DFT results

Ba₅Bi₂O₂ in P4/mmm, (201)-oriented surface by r2SCAN+rVV10 (remark: may be polar) → specific surface energy 0.65 J/m²
HgBe₃Te₄ in Pmn2₁, (110)-oriented surface by r2SCAN+rVV10 → specific surface energy 0.42 J/m²
B₄As₃P in I4̄2m, (100)-oriented surface by r2SCAN → specific surface energy 1.80 J/m²
Sc₂Ti₁₉Al₃₉ in Pmmm, (011)-oriented surface by r2SCAN → specific surface energy 1.89 J/m²
NaNO3 in P4332, (110) surface by r2SCAN+rVV10 → specific surface energy 0.16 J/m²
ScHfFe4 in F-43m, (331) surface by r2SCAN → specific surface energy 2.48 J/m²
Ru₂Nb₃O₁₀ in Pna2₁, (110)-oriented surface by r2SCAN → specific surface energy 1.53 J/m²
HgCd₃TeSe₃ in R3m, (112̄0)-oriented surface by r2SCAN+rVV10 → specific surface energy 0.59 J/m²
SnV₂I₆ in R3m, (101̄4)-oriented surface by r2SCAN+rVV10 → specific surface energy 0.22 J/m²
zirconium monosulfide in P4/nmm, (001)-oriented surface by r2SCAN+rVV10 → specific surface energy 0.58 J/m²
MgSbTe₃ in R3m, (011̄5)-oriented surface by r2SCAN → specific surface energy 0.07 J/m²
W₂Be₃Si in P6₃/mmc, (0001)-oriented surface by r2SCAN → specific surface energy 2.43 J/m²